{"formula": "tetragonal YbRu2P2", "sg": "I4/mmm", "xc": "PET-OMat-S (machine-learned potential)", "energy of formation [eV per atom]": -1.0}